When the (100) face of NiLaSiN [P4/nmm] (film thickness 3.8 Å) is calculated with HSE06 (remark: doubtful: it includes the strain energy of another functional's geometry), the surface energy is 1.3 J/m2.
When Hf3S2SeTe3 [Cm] is calculated with MS0, the density of states within about 0.4 eV of the Fermi level is 0.155 states/eV per atom.